Calculated properties

crystal & symmetry & case & functional & remark & surface energy per unit area [J/m^2] \\
\hline
calcium carbide-III & No. 12 & (111)-oriented surface & DFT-r2SCAN & - & 0.47 \\
NiBe & P213 & (211) surface, no spin & DFT-r2SCAN & - & 2.43 \\
O3ScZr2 & No. 189 & (21-30)-oriented surface & DFT-r2SCAN & - & 1.58 \\
Cs2GeTe4Tl & No. 5 & (201)-oriented surface & DFT-r2SCAN & perhaps lowered by a distortion & 0.16 \\
S & Pnnm & (112) surface & r2SCAN+rVV10 & - & 0.14 \\
NO3ScY2 & No. 160 & (10-14)-oriented surface & DFT-r2SCAN & may be polar & 1.53 \\
Be2GeLa2Si & No. 187 & (10-13)-oriented surface & DFT-r2SCAN & - & 1.35 \\
sodium beryllate (Na2BeO2) & No. 12 & (101)-oriented surface & DFT-r2SCAN & - & 0.59 \\
CrN & P-6m2 & (10-11) surface & DFT-r2SCAN & - & 1.74 \\
Bi6IrO12 & R-3 & (10-10) surface & DFT-r2SCAN & - & 0.37 \\
cristobalite-like boron phosphate & - & (112)-oriented surface & r2SCAN+rVV10 & - & 1.08 \\
HfTiMn4 & R3m & (11-23) surface & DFT-r2SCAN & - & 2.08 \\
Be23N22Si5 & No. 6 & (10-1)-oriented surface & DFT-r2SCAN & may be polar & 1.97 \\
Co3Mn2NiSi3 & No. 193 & (10-10)-oriented surface & DFT-r2SCAN & - & 1.84 \\
FeMn & No. 59 & (021)-oriented surface & DFT-r2SCAN & - & 2.23 \\
CMn3V & No. 221 & (100)-oriented surface & DFT-r2SCAN & - & 1.75 \\